First-principles data

| Crystal | System | Method | Remark | Minimum segregation energy over all sites, relative to a substitutional site in bulk Cu (negative if bound) [eV] |
|---|---|---|---|---|
| grain-boundary W in fcc Cu (Σ17 symmetric tilt, (410) plane, [001] axis) | area per solute atom of 0.79 nm² | RPBE | the same calculation in r2SCAN missed its lab check | -0.39 |